r²SCAN predicts that polar orthorhombic (Pca21) Hf0.5Zr0.5O2 with Tm on 12.5% of the cation sites and compensating vacancies on 3.12% of the O sites (stress-free, one quasi-random Hf14Zr14Tm4O62 cell, single domain, axis 1 the long one and 3 along the polarization as counted from fluorite) (remark: not checked against measurements) has an elastic stiffness constant C11 of 328 GPa, an elastic stiffness constant C22 of 382 GPa, an elastic stiffness constant C33 of 387 GPa, an elastic stiffness constant C23 of 131 GPa, an elastic stiffness constant C13 of 109 GPa and an elastic stiffness constant C12 of 139 GPa.
DFT-LDA predicts that Zn-Hf co-doped wurtzite GaN with 8.33% Zn and 8.33% Hf on the cation sites ((0001) film at +2% biaxial strain, one quasi-random Ga40Zn4Hf4N48 cell, single domain) (remark: not checked against measurements) has an elastic stiffness constant C11 of 304 GPa, an elastic stiffness constant C12 of 115 GPa, an elastic stiffness constant C13 of 102 GPa, an elastic stiffness constant C33 of 302 GPa and an elastic stiffness constant C44 of 89 GPa.
GGA-PBEsol gives Pca2₁ HfO2 with 6.25% Y on cation sites and compensating vacancies on 1.56% of O sites, dopants filling adjacent cation planes perpendicular to the b axis in turn (stress-free, Hf30Y2O63 cell, single domain, axis 1 the long one and 3 along the polarization as counted from fluorite) (remark: not checked against measurements) an elastic stiffness constant C11 of 371 GPa, an elastic stiffness constant C22 of 378 GPa, an elastic stiffness constant C33 of 370 GPa, an elastic stiffness constant C23 of 124 GPa, an elastic stiffness constant C13 of 113 GPa and an elastic stiffness constant C12 of 145 GPa.
HSE gives Ca-Nb co-doped wurtzite GaN with 8.33% Ca and 4.17% Nb on the cation sites (stress-free, one quasi-random Ga42Ca4Nb2N48 cell, single domain) (remark: not checked against measurements) an elastic stiffness constant C11 of 311 GPa, an elastic stiffness constant C12 of 127 GPa, an elastic stiffness constant C13 of 107 GPa, an elastic stiffness constant C33 of 313 GPa and an elastic stiffness constant C44 of 85 GPa.